First-principles data

[r²SCAN+D3(BJ)-ATM] Hf₃Sn (space group #223): density of states within about 0.4 eV of the Fermi energy = 1.041 states/eV per atom
[DFT-PBEsol] Cs2MoI3Br3 (space group P-3m1), 2 + 2 superlattice: density of states within about 0.4 eV of the Fermi energy = 0.423 states/eV per atom, spin polarization P close to the Fermi level = 90.08 %, largest atomic spin magnetic moment = 1.663 Bohr magnetons
[DFT (r2SCAN)] Al₃SbTe₂ (space group #139): formation energy from the elements = -0.2 eV per atom
[MACE-MPA-0 (machine-learned potential)] Co₄Fe (space group #166): average volume per atom = 11 Å³ per atom